Calculated properties

hybrid DFT (HSE06) run on Cu3V (Pm-3m) finished: magnetic moment = 0.98 μB/atom
MACE-MPA-0 (machine-learned potential) run on GaAlLi2SSe3 (P1) finished: lowest optical phonon at the zone centre (negative if imaginary) = 77.40 cm⁻¹